In experiments on ZnO (P63mc), the bulk modulus is 141.4 GPa. We ran SevenNet-l3i5+D3(BJ) (machine-learned potential) on ZnO and found that its bulk modulus is 138 GPa. We ran WC+SOC on B1 AgCl (+2.4% (111) biaxial strain, out-of-plane dimension fixed) (remark: doubtful) and found that its directionally averaged hole effective mass (harmonic mean) is 0.732 m_0.